Relaxed structures from a DFT study of interstitial H near the interface of Al2O3 on Si(001)

They can include metastable forms and reference structures, such as a clean host or a free molecule. Learned potentials proposed many of the starting structures, and made any amorphous part.

A periodic cell (Al108H9O186Si208, charge +1), relaxed in HSE06:
511
Lattice="10.8885 10.8885 0 -10.8885 10.8885 0 0.0498 0.3116 31.9149" pbc="T T T"
O 1.433 4.233 0.079
O -6.865 7.091 0.128
O 4.024 7.092 0.128
O 1.431 15.119 0.081
Si 0.226 5.291 0.539
Si -5.789 5.922 0.537
Si 5.099 5.923 0.536
Si -4.884 10.426 0.503
Si 6.004 10.426 0.503
Si 0.225 16.179 0.54
Si -2.516 2.584 0.551
Si -2.516 13.472 0.551
Si -0.194 0.457 0.683
Si 2.549 3.183 0.719
Si -7.861 8.247 0.726
Si 3.027 8.248 0.725
Si -3.155 8.77 0.66
Si 7.733 8.77 0.66
Si -0.194 11.346 0.682
Si 2.548 14.07 0.72
Si -4.093 6.978 1.845
Si 1.374 6.957 1.815
Si 6.794 6.979 1.846
Si -4.014 12.226 1.839
Si 6.874 12.226 1.84
Si 1.373 17.845 1.815
Si -1.332 4.17 1.886
Si -1.395 9.711 1.89
Si 9.492 9.711 1.891
Si -1.334 15.058 1.888
Si 1.421 1.551 1.981
Si 4.103 4.342 1.984
Si -6.583 9.672 2
Si 4.305 9.672 2.001
Si 1.42 12.439 1.983
Si 4.102 15.229 1.985
Si -2.691 5.598 3.17
Si 0.033 8.321 3.178
Si -8.045 11.043 3.24
Si 2.842 11.041 3.241
Si -5.37 13.728 3.151
Si 5.519 13.728 3.152
Si -2.693 16.486 3.171
Si 0.033 19.21 3.178
Si 0.001 2.864 3.333
Si 2.706 5.66 3.315
Si -0.001 13.751 3.335
Si 2.706 16.549 3.315
Si -5.35 8.27 3.377
Si 5.537 8.27 3.379
Si -2.682 11.032 3.355
Si 8.206 11.033 3.356
Si -4.032 4.218 4.544
Si -4.034 15.106 4.545
Si 1.383 4.25 4.647
Si -1.331 6.963 4.561
Si -9.467 9.676 4.552
Si 1.421 9.673 4.554
Si -6.73 12.43 4.597
Si 4.159 12.428 4.597
Si 1.382 15.139 4.646
Si -1.333 17.852 4.561
Si -1.324 1.508 4.689
Si -6.784 6.961 4.675
Si 4.104 6.96 4.677
Si -4.007 9.645 4.705
Si 6.88 9.645 4.706
Si -1.325 12.394 4.692
Si -5.391 5.564 5.947
Si 5.495 5.562 5.95
Si 0.079 0.133 5.961
Si -2.695 2.898 5.984
Si 2.776 2.879 5.967
Si 0.023 5.619 5.973
Si -8.137 8.343 5.983
Si -2.64 8.287 6.012
Si 2.75 8.339 5.986
Si 0.076 11.015 5.964
Si -5.397 11.052 5.987
Si 5.491 11.051 5.99
Si -2.697 13.786 5.984
Si 2.775 13.766 5.964
Si 0.022 16.51 5.972
Si -2.64 19.177 6.014
Si 1.421 1.503 7.327
Si -1.323 4.25 7.337
Si 4.14 4.228 7.324
Si -4.035 6.924 7.33
Si 6.851 6.924 7.33
Si 1.403 6.966 7.339
Si -6.77 9.691 7.34
Si -1.274 9.668 7.337
Si 4.118 9.687 7.342
Si 9.613 9.677 7.33
Si 1.421 12.388 7.325
Si 6.854 12.41 7.349
Si -1.326 15.141 7.335
Si 4.141 15.117 7.317
Si 1.401 17.861 7.335
Si -4.037 12.412 7.351
Si 0.042 2.866 8.681
Si -2.673 5.593 8.709
Si 2.785 5.592 8.679
Si -5.396 8.311 8.678
Si 0.06 8.323 8.709
Si 5.492 8.307 8.682
Si -8.124 11.037 8.708
Si -2.648 11.034 8.681
Si 2.76 11.031 8.708
Si 8.246 11.039 8.683
Si -5.403 13.774 8.7
Si 0.042 13.755 8.674
Si 5.487 13.777 8.692
Si -2.673 16.484 8.711
Si 2.791 16.489 8.668
Si 0.067 19.231 8.699
Si 1.415 4.23 10.024
Si -1.312 6.977 10.046
Si -4.01 9.667 10.029
Si 6.881 9.667 10.026
Si -6.758 12.404 10.036
Si 4.139 12.394 10.024
Si 1.417 15.125 10.007
Si -1.318 17.895 10.027
Si -1.307 1.51 10.078
Si -4.03 4.23 10.059
Si -6.742 6.946 10.057
Si 4.147 6.938 10.06
Si -9.484 9.686 10.086
Si 1.407 9.667 10.086
Si -1.306 12.395 10.068
Si -4.03 15.12 10.065
Si 0.079 16.544 11.323
Si 2.753 2.85 11.387
Si -2.7 2.862 11.432
Si -5.341 5.616 11.429
Si 0.056 5.61 11.363
Si -8.109 8.308 11.408
Si -2.674 8.312 11.429
Si 2.775 8.288 11.418
Si 8.223 8.327 11.437
Si -5.353 11.067 11.357
Si 5.54 11.064 11.355
Si -2.693 13.739 11.43
Si 2.772 13.752 11.362
Si -5.344 16.496 11.441
Si 0.038 0.147 11.468
Si 0.021 11.012 11.455
Si -1.336 15.234 12.637
Si -1.338 4.292 12.698
Si -6.693 9.695 12.668
Si 4.216 9.669 12.656
Si -6.719 15.065 12.694
Si 4.181 15.071 12.685
Si 1.409 1.524 12.807
Si 1.395 6.925 12.775
Si -1.361 9.662 12.842
Si 9.53 9.692 12.843
Si 1.466 12.345 12.756
Si -4.056 12.382 12.833
Si 6.843 12.374 12.823
Si -3.969 17.846 12.845
Si 1.397 17.843 12.769
Si -3.978 6.962 12.851
Si 0.202 14.001 13.849
Si 2.832 5.514 14.013
Si 2.86 16.44 13.986
Si -0.043 2.944 14.055
Si -5.362 8.418 14.096
Si 5.547 8.411 14.106
Si -8.025 10.997 14.054
Si 2.906 10.971 14.057
Si -2.6 5.569 14.22
Si -0.005 8.26 14.156
Si -5.438 13.748 14.175
Si 5.467 13.757 14.158
Si -2.58 16.46 14.222
Si 0.002 19.177 14.154
Si -2.787 10.973 14.252
Si 8.159 11.042 14.27
H -1.141 13.519 14.683
Si -6.722 6.978 15.273
Si 4.17 6.957 15.263
Si 1.468 9.649 15.328
Si 1.444 4.188 15.361
Si -9.437 9.677 15.356
Si 1.509 15.13 15.388
Si -1.386 1.659 15.515
Si 4.12 12.368 15.547
Si -4.031 15.079 15.514
Si 6.851 15.082 15.524
Si -6.797 12.361 15.562
Si -1.286 6.94 15.681
Si -4.152 9.664 15.734
Si 6.778 9.693 15.708
Si -1.514 12.348 15.681
Si -1.279 17.85 15.669
Si 0.464 0.602 16.401
Si 0.523 11.492 16.351
Si 2.151 2.286 16.571
Si -5.182 5.89 16.641
Si 5.724 5.898 16.642
Si 2.69 8.126 16.614
Si 2.181 13.193 16.556
Si 2.679 19.035 16.619
Si 0.525 5.804 16.757
Si 0.511 16.723 16.764
Si -2.914 8.093 17.03
Si 7.966 13.615 17.046
Si -2.904 19.004 17.022
O 1.574 7.022 17.131
Si -5.335 11.306 17.119
Si 5.607 11.327 17.094
Si -3.004 13.611 17.093
O 1.57 17.923 17.148
O -4.025 6.893 17.282
O -4.018 17.805 17.268
O -3.98 12.275 17.538
O 6.975 12.273 17.506
H 0.148 0.299 17.825
H 4.967 5.318 17.767
O -7.297 8.722 17.803
O 3.588 8.718 17.8
H 0.164 11.208 17.77
H 4.924 16.214 17.756
O 2.181 2.357 18.231
O 0.446 5.05 18.206
O 2.165 13.245 18.21
O 0.43 15.935 18.193
O -2.373 8.76 18.388
O 8.532 8.761 18.385
O -2.591 3.349 18.47
O -2.642 14.245 18.494
O 5.193 11.278 18.719
O -5.724 11.239 18.75
Al 1.057 3.631 19.257
O -9.402 10.034 19.286
O 1.457 10.045 19.271
Al -9.281 11.743 19.293
Al 1.601 11.748 19.297
Al 1.035 14.521 19.253
Al -3.892 11.759 19.445
Al 7.029 11.78 19.413
Al -7.155 8.257 19.46
Al 3.73 8.262 19.457
O 2.493 4.668 19.62
O -5.455 7.611 19.602
O 5.424 7.604 19.616
O -2.128 11.492 19.603
O 8.783 11.496 19.609
O 2.475 15.549 19.613
O 0.34 2.052 19.681
O 0.321 12.938 19.662
Al 1.154 6.048 19.765
O -5.482 15.585 19.84
O 5.379 15.603 19.822
Al 1.151 16.935 19.77
O -2.976 5.606 19.869
Al -2.255 9.622 19.939
Al 8.646 9.631 19.933
O -2.98 16.498 19.874
Al -4.64 6.147 20.049
O 2.237 7.482 19.991
O 2.241 18.36 19.994
O -0.204 7.205 20.099
Al -4.638 17.038 20.066
O -0.203 18.092 20.102
Al -3.233 3.771 20.151
Al -3.283 14.664 20.179
O -3.99 10.146 20.324
O 6.905 10.16 20.291
O -4.328 13.178 20.33
O 6.584 13.195 20.306
Al 0.844 8.786 20.354
Al -6.47 11.078 20.442
Al 4.441 11.107 20.406
Al 0.854 19.671 20.36
O -8.004 11.938 20.518
O 2.893 11.949 20.498
Al -1.053 1.593 20.635
Al 3.899 4.422 20.599
O 0.258 4.68 20.57
Al -1.072 12.482 20.628
Al 3.886 15.317 20.59
O 0.243 15.564 20.564
Al -1.766 6.617 20.715
O -6.612 9.382 20.714
O 4.283 9.412 20.68
Al -1.773 17.514 20.712
O -0.731 9.625 20.809
O -0.722 20.511 20.81
Al -4.868 8.692 20.988
Al 6.022 8.723 20.965
O -2.809 8.096 21.09
O -2.814 18.995 21.083
O -1.814 3.122 21.165
O -1.834 14.008 21.164
O -6.764 13.915 21.647
O 4.134 13.92 21.633
O -4.787 6.625 21.79
O 6.112 6.608 21.805
O -5.66 11.606 21.931
O 5.238 11.622 21.906
O -0.267 0.922 22.042
O 3.413 5.495 22.021
O -0.269 11.814 22.031
O 3.403 16.385 22.016
O 1.372 9.207 22.109
Al -8.098 12.801 22.065
Al 2.809 12.799 22.058
Al -5.047 13.376 22.084
Al 5.855 13.391 22.061
O -3.964 14.937 22.062
O 6.934 14.946 22.05
O 1.374 20.09 22.117
Al -0.435 4.422 22.155
O -1.798 5.676 22.239
Al -0.453 15.32 22.151
O -1.807 16.572 22.238
O 1.516 3.129 22.375
O 1.527 14.011 22.369
Al -0.252 10.032 22.518
Al -0.249 20.917 22.522
O -4.669 9.131 22.748
O 6.214 9.141 22.728
Al 4.659 6.465 22.77
Al 4.654 17.351 22.762
Al -2.679 8.438 22.895
Al 8.202 8.442 22.89
Al -4.22 10.922 22.918
Al 6.666 10.933 22.908
O -3.526 12.551 22.915
O 7.365 12.559 22.901
Al -2.56 3.119 22.971
Al 2.178 4.644 22.99
Al -2.564 14 22.974
Al 2.172 15.531 22.987
O 0.718 16.493 23.049
Al -3.66 5.569 23.106
O 0.725 5.604 23.056
Al -3.664 16.459 23.109
O -0.891 8.299 23.184
O -2.534 10.212 23.247
O 8.346 10.214 23.249
O -0.896 19.189 23.184
O -6.906 7.958 23.271
O 3.983 7.966 23.257
O -8.727 11.783 23.335
O 2.17 11.779 23.322
O -0.818 3.155 23.447
Al -8.46 8.764 23.413
Al 2.425 8.767 23.407
O -0.817 14.046 23.436
Al 0.417 1.785 23.528
Al 0.426 12.682 23.509
Al 0.016 17.878 23.95
Al 0.019 6.987 23.951
O -3.231 7.142 23.961
O -5.592 13.614 23.976
O 5.296 13.617 23.966
O -5.399 16.449 23.998
O 5.492 16.447 23.984
O -3.237 18.037 23.96
O -0.147 10.827 24.237
O -0.154 21.715 24.244
O -2.927 4.345 24.308
Al -5.907 9.173 24.283
Al 4.978 9.179 24.275
O -2.924 15.234 24.309
O 2.992 4.13 24.443
O 2.991 15.025 24.44
O -5.152 10.821 24.505
O 5.73 10.827 24.49
O 1.469 7.838 24.573
O 1.467 18.726 24.577
O -7.683 9.761 24.712
O 3.202 9.76 24.709
Al -6.134 15.085 24.716
Al 4.756 15.087 24.709
Al -1.757 10.479 24.837
Al 9.124 10.478 24.837
Al -8.731 11.329 25.09
Al 2.152 11.33 25.081
Al -5.801 12.306 25.098
Al 5.085 12.311 25.09
O 1.05 2.047 25.304
O 1.052 12.94 25.288
O -0.62 6.145 25.359
O -0.62 17.032 25.357
Al -2.008 5.059 25.593
O -5.178 8.284 25.649
O 5.708 8.293 25.644
Al -2.01 15.95 25.594
Al -3.488 7.676 25.652
Al 7.397 7.68 25.651
O -2.334 9.042 25.692
O 8.554 9.041 25.694
O -7.432 12.456 25.69
O 3.454 12.457 25.681
Al 2.333 3.142 25.858
Al 2.334 14.03 25.852
Al 2.003 8.434 26.199
O -2.342 11.481 26.189
O 8.541 11.481 26.189
Al 2.001 19.32 26.203
O -3.156 6.095 26.442
O -9.441 10.216 26.438
O 1.446 10.22 26.435
O -3.157 16.987 26.441
O -6.384 15.227 26.489
O 4.506 15.228 26.484
O 1.859 4.889 26.593
O -5.007 12.898 26.573
O 5.879 12.897 26.569
O 1.858 15.775 26.596
O -1.013 4.22 26.813
O 3.474 7.433 26.757
O -1.014 15.109 26.813
O 3.472 18.321 26.758
Al 0.284 5.741 26.922
Al 0.283 16.629 26.922
Al 3.41 5.7 27.068
Al 3.412 16.588 27.065
O 0.805 7.516 27.181
Al -3.529 12.251 27.191
Al 7.356 12.253 27.191
O 0.801 18.403 27.183
Al -5.692 8.109 27.422
Al 5.195 8.111 27.42
Al -2.655 9.754 27.354
Al 8.231 9.755 27.355
O -3.629 8.283 27.666
O 7.255 8.285 27.665
Al -10.469 10.859 27.747
Al 0.42 10.859 27.747
O -8.125 13.765 27.726
Al -6.147 13.751 27.691
O 2.765 13.763 27.72
Al 4.742 13.752 27.688
O -0.945 9.724 27.94
O -0.946 20.613 27.942
Al -1.211 2.979 27.998
Al -1.211 13.868 27.999
Al -3.262 6.586 28.167
O -3.827 10.88 28.225
O 7.06 10.881 28.227
O -2.919 13.532 28.181
O 7.969 13.533 28.179
Al -3.265 17.475 28.167
O -0.264 1.521 28.333
O -5.223 6.54 28.262
O 5.664 6.541 28.261
O -0.262 12.41 28.331
O -6.189 9.42 28.387
O 4.698 9.421 28.387
O -1.445 6.889 28.534
Al -0.243 8.136 28.476
O -1.45 17.78 28.538
Al -0.246 19.025 28.477
O 0.516 5.229 28.684
O 0.514 16.118 28.684
Al 1.915 4.197 28.818
O 3.332 5.273 28.841
O -6.445 12.24 28.79
O 4.445 12.241 28.789
Al 1.914 15.086 28.809
O 3.333 16.159 28.838
O -9.083 10.949 28.939
O 1.806 10.95 28.938
Al -8.173 12.434 28.954
Al 2.717 12.435 28.951
O -5.272 14.666 28.963
O 5.618 14.666 28.96
Al -5.424 10.746 29.132
Al 5.463 10.747 29.132
O -2.917 5.225 29.291
O -2.918 16.113 29.289
Al 5.014 5.4 29.418
Al 5.014 16.287 29.418
Al -3.588 14.526 29.536
Al 7.301 14.526 29.535
Al -1.067 5.411 29.622
Al -1.069 16.3 29.622
O -0.981 3.512 29.683
O -0.981 14.401 29.683
O 1.656 2.711 29.871
O 0.56 8.61 29.872
O 1.657 13.602 29.865
O 0.559 19.497 29.873
Al -0.019 2.084 30.171
Al -0.017 12.975 30.171
Al -9.484 9.953 30.381
Al 1.405 9.954 30.38
O -5.175 10.907 30.85
O 5.711 10.906 30.851
O -10.48 11.339 31.041
O 0.411 11.341 31.04
O -5.368 16.456 31.038
O 5.518 16.454 31.038
O -0.594 6.006 31.176
H -2.678 8.702 31.196
H 8.21 8.702 31.197
O -3.346 14.06 31.162
O 7.542 14.058 31.162
O -0.595 16.893 31.177
O -8.284 9.609 31.519
O 2.604 9.61 31.519
H -7.494 13.747 31.55
H 3.391 13.745 31.551
O -1.096 1.999 31.892
O -1.095 12.888 31.892
